Computed values

r²SCAN predicts that an In atom (bonded to 6 O; to 5 O without the defect; 2.54 Å from the defect) at interstitial H (charge -1; as a hydroxyl; nearest metals In at 2.4 Å, In at 2.5 Å, In at 2.7 Å, In at 2.9 Å and In at 2.9 Å) in amorphous In2O3 (remark: such values missed their lab check, which had only other elements; a learned potential made the glass; it may ionize in a larger cell; metals trap two of the electrons, and in HSE06 such forms are almost never as stable as charge +1; includes a lasting rearrangement of the glass) has a ¹¹⁵In quadrupolar coupling constant C_Q of 272 MHz and an electric field gradient asymmetry parameter of 0.45.